Simulation summary

When a Si atom (bonded to 3 C and Cl) of intact adsorbed SiMe3Cl on bare α-Al2O3(0001) (coverage 0.73 per nm²) is calculated with r2SCAN on r2SCAN+rVV10 geometries (remark: at best metastable, as a reacted form is lower), the net Bader charge of the silicon atom in the ground state is 2.79 e, the Bader charge on Si in the core-hole state, including the charge of the hole is 1.83 e and the Bader electrons gained by the adsorbate upon core-hole creation (overestimates the charge transfer) is 0.09.
We ran HSE06 on r2SCAN geometries on an O atom (bonded to 3 In and 1 Zn; 2.82 Å from the defect) at interstitial H (charge -1; as a hydroxyl; nearest metals Zn at 2.2 Å, Zn at 2.4 Å, Zn at 2.4 Å, In at 2.6 Å and Zn at 2.7 Å) in a-InZnO (In:Zn = 1:3) (remark: such values missed their lab check; a learned potential made the glass; it may ionize in a larger cell; metals trap two of the electrons, and in HSE06 such forms are almost never as stable as charge +1; includes a lasting rearrangement of the glass; the sign means little, as η is near 1) and found that its ¹⁷O quadrupolar coupling constant C_Q is 2.20 MHz.
We ran DFT-r2SCAN on Si at a (10-11)[1-210] STGB in hcp Ru (taking the place of ruthenium atoms, 7.6 solute atoms per square nanometre) and found that its shortest Si-Ru contact is 2.47 Å, its nearest-neighbor Si-Si distance (shortest) is 2.70 Å, its net Bader charge of the Si solute atom is 0.53 e and its grain boundary expansion relative to the clean boundary, measured along the boundary normal is -0.21 Å.
When the gas-phase reaction GaMe2(OiPr) + H2O → GaMe2(OH) + iPrOH is calculated with r2SCAN-D4//PBE0-D3(BJ) (remark: not checked against measurements; the saddle lies below the separated products; the reactants first form a complex; the barrier from the reactants' complex may be much higher), the enthalpy of activation at 298 K (one step, relative to separated reactants) is -50.2 kJ mol⁻¹.
When interstitial Ni in diamond-cubic Ge (Fd-3m) (in its lowest form at each charge) is calculated with DFT-r2SCAN, the Ω_rel at q = 0 is 7.6 Å^3, the dE_f/dε for biaxial strain in the (001) plane, tension positive, q = 0 is -44 meV/%, the dE_f/dε for uniaxial stress ∥ [110] (ε > 0 in tension, q = 0, min. over orientations) is -32 meV/% and the maximum ∂E_form/∂ε over orientations, uniaxial tension along [110] with lateral relaxation, charge state 0 is -12 meV/%.
We ran PBE0-D3(BJ)//ωB97X-D3(BJ) on gaseous PHEt (name: ethylhydridophosphorus) (remark: not checked against measurements) and found that its IP_vert is 8.81 eV, its adiabatic IP (cation undergoes rearrangement) is 7.92 eV, its VEA is 0.74 eV, its AEA is 0.87 eV and its anion vertical detachment energy is 0.88 eV.
We ran DFT-r2SCAN on interstitial O in TaN (P-6m2) (most stable site, O next to 3 Ta and 6 N, O taken from O2 gas) (remark: not checked against measurements) and found that its heat of solution without zero-point correction is 0.11 eV and its zero-point-corrected energy of solution ΔE_sol is 0.20 eV.
We ran ωB97M-V//ωB97X-D3(BJ) on the gas-phase dissociative ionization e⁻ + VCl3(NHMe) → VCl2(NHMe) + Cl⁺ + 2 e⁻ (remark: not checked against measurements) and found that its 0 K thermochemical threshold energy is 16.25 eV.